crystal & symmetry & system & method & remark & result \\
\hline
cubic La2O3 & Ia-3 & S on O's site & r2SCAN meta-GGA & - & sulfur Bader net charge at a total defect charge of +6 2.56 e; sulfur Bader net charge at a total defect charge of +2 -0.27 e; sulfur Bader net charge at a total defect charge of 0 -1.29 e; sulfur Bader net charge at a total defect charge of -1 -1.30 e \\
Ge (Fd-3m) with Be on 1.56% of the Ge sites (6.8×10²⁰ cm⁻³) & - & periodic array of neutral dopants, at the undoped r2SCAN lattice, no spin-orbit coupling, conduction band edge taken at L & r2SCAN meta-GGA & not checked against measurements & undoped-host Γ-valley offset EΓ − Ec -0.062 eV; Gamma-valley energy shift with respect to the CB edge due to doping 0.058 eV; energy of the conduction-band valley 0.81 of the way from the zone centre to X in the undoped crystal, measured from the conduction-band edge 0.346 eV; doping-induced shift of the conduction band valley at 0.81 of the way from Γ to X relative to the band edge -0.017 eV \\
OH-terminated α-cristobalite SiO₂(101) with 4.9 single Si-OH groups per nm² & - & gain peak (mostly the O-C stretch of CH2 bonded to C and O) in the infrared difference spectrum (after less before, reacting groups only, field normal to the surface, 20 cm-1 line width) of the step O-H* + SiMe3(OEt) → O-SiMe2(OEt)* + CH4, 1.6 nm² cell & r2SCAN+rVV10 & such values missed their lab check in r2SCAN+rVV10; the product may have lower forms & harmonic normal-mode frequency 1052 1/cm \\
cubic Y₂O₃ & Ia3̄, #206 & Hf-F pair (Hf_Y–F_O), charge -2, spin 1, on the Y site with 6 O at a mean 2.28 Å, about C1 symmetry, nucleus: Hf with 5 O at 2.09 to 2.24 Å, part of the defect, 3.72 Å from the atom with the most spin & HSE06 hybrid DFT & hardly checked against measurements for such a metal; the isotropic part lacks core polarization & ¹⁷⁷Hf A-tensor eigenvalue of smallest magnitude -0.17 MHz; principal component of A(¹⁷⁷Hf) with the second-largest magnitude -11.5 MHz; largest-magnitude principal value of the ¹⁷⁷Hf hyperfine tensor -13.4 MHz \\
amorphous gallium zinc oxide with an atomic Ga:Zn ratio of 1:2 & - & hydroxyl's H at interstitial H (charge -1; with two electrons trapped on metals) & LAK on r2SCAN geometries & such values missed their lab check, which had only other elements; a learned potential made the glass; some sites may ionize in a larger cell; some sites aren't minima in HSE06; most sites include a lasting rearrangement of the glass; most sites are probably less stable than at charge +1 & ²H nuclear quadrupole coupling constant C_Q for H on O coordinated to 1 Ga and 2 Zn (mean absolute value, 10 sites) 0.216 MHz; average absolute quadrupolar coupling constant C_Q of H-2, 6 sites with its O bonded to 2 Zn 0.272 MHz; average absolute quadrupolar coupling constant C_Q of H-2, 8 sites with its O bonded to 3 Zn 0.238 MHz \\
Pt2Si & I4/mmm & free-standing 0.45 nm diameter [001] nanowire, 6 atoms per repeat, as Pt4Si2 & RPBE on rescaled r2SCAN geometries & partly reconstructed from the ideal cut & smeared DOS at EF (Fermi level inside the gap) 0.512 states/(eV atom) \\
clean GaAs(110), strained by −1.5% in its plane & - & reaction PH3(g) → PH2* + H* (dissociative adsorption; PH2 goes to the Ga atom and H to the As atom) at two bonded surface atoms (bare Ga and bare As), 1.31 nm² cell & RPBE//r2SCAN+rVV10 & r2SCAN+rVV10 missed its lab check on barriers & activation barrier relative to the adsorbed state 1.39 eV; relative energy of the transition state (zero = separated reactants) 1.21 eV; Ea,rev 1.12 eV \\
isolated Cu_ad on Al(111) (biaxial tension, ε = 1.5%) & - & - & RPBE & not checked against measurements & adatom migration barrier for hopping in the most favorable direction 0.033 eV; activation barrier for atomic exchange between the adatom and the surface layer 0.374 eV \\